DFT-PBEsol gives SnSr3Ba2S6 (space group C2, No. 5) an energy of mixing from Ba5SnS6 and Sr5SnS6 in the C2/m structure of 9.231 meV/atom.